Simulation summary

DFT (r2SCAN) run on MgY₃C in Pm3̄m, no. 221 finished: a-axis length = 4.993 Å, density = 4.042 g cm⁻³, average nearest-neighbor distance = 2.703 Å